{"compound": "hexagonal CaNiSi2", "space_group": "P63/mmc, no. 194", "system": "uniaxial [0001] strain of +1%", "method": "DFT-PBEsol", "density of electronic states g(E) within roughly 0.2 eV on either side of the Fermi level [states/eV per atom]": 0.320, "elastic strain energy [meV/atom]": 0.510, "uniaxial normal stress (compression negative) [GPa]": 0.967}
{"compound": "orthorhombic CoNiPdV", "space_group": "Pmmm, no. 47", "method": "DFT (LDA)", "density of electronic states g(E) within roughly 0.2 eV on either side of the Fermi level [states/eV per atom]": 0.896, "average v_F [10⁵ m/s]": 1.855, "shear modulus (VRH average) [GPa]": 130.2, "isotropic Young's modulus in the Voigt–Reuss–Hill (VRH) scheme [GPa]": 335.6, "ν_VRH": 0.289, "longitudinal acoustic velocity (polycrystalline average) [km/s]": 6.632}
{"compound": "orthorhombic IrMo3Ta4", "space_group": "Pmmm, no. 47", "system": "(001)-plane biaxial strain: +1.6%", "method": "DFT-HSE06", "density of electronic states g(E) within roughly 0.2 eV on either side of the Fermi level [states/eV per atom]": 0.490, "elastic strain energy [meV/atom]": 9.594, "average in-plane stress (σ_xx + σ_yy)/2 (tensile > 0) [GPa]": 5.287}
{"compound": "orthorhombic AuLu2Mg3Pd2Y", "space_group": "Amm2, no. 38", "method": "TM", "density of electronic states g(E) within roughly 0.2 eV on either side of the Fermi level [states/eV per atom]": 0.772}